Compound  Case  Functional  Remark  Thermochemical reaction threshold ΔE(0 K) [eV]
formation of the NH₃⁺/BCl⁻ ion pair in electron collisions with free BCl(NH₃) molecules  -  CCSD(T)//ωB97X-D3(BJ)  not checked against measurements  10.42
gas-phase ion-pair formation e⁻ + Sn(tBu)(NMe2)3 → Sn(NMe2)3⁻ + tBu⁺ + e⁻  -  ωB97M-V//ωB97X-D3(BJ)  not checked against measurements  6.60
gas-phase reaction e + HONO → N(OH) + O⁺ + 2e  parent molecule: nitrous acid  B2GP-PLYP-D3(BJ)//ωB97X-D3(BJ)  this method's mean absolute error is over its lab check's limit  18.95
reaction FeBr(CO)₂(g) + e⁻ → Fe(CO)₂⁺(g) + Br⁻(g) + e⁻  -  r²SCAN-D4//ωB97X-D3(BJ)  not checked against measurements; a ground state's spin is unsure  7.15
gas-phase dissociative electron attachment e⁻ + Hf(CH2tBu)Cl3 → HfCl3⁻ + CH2tBu  -  r²SCAN-D4//ωB97X-D3(BJ)  not checked against measurements  1.96
I⁻ production by DEA to gas-phase CoI(CO)₂ with Co(CO)₂ as the neutral fragment  -  ωB97M-V//ωB97X-D3(BJ)  not checked against measurements; the double hybrid and the other functionals disagree  -0.18
gas-phase dissociative electron attachment e⁻ + Mo(CO)2(PMe3) → Mo(CO)(PMe3)⁻ + CO  -  B2GP-PLYP-D3(BJ)//ωB97X-D3(BJ)  not checked against measurements; a ground state's spin is unsure  2.32
gas-phase dissociative electron attachment e⁻ + SeH(OMe) → SeH⁻ + OCH3  -  B2GP-PLYP-D3(BJ)//ωB97X-D3(BJ)  not checked against measurements  0.05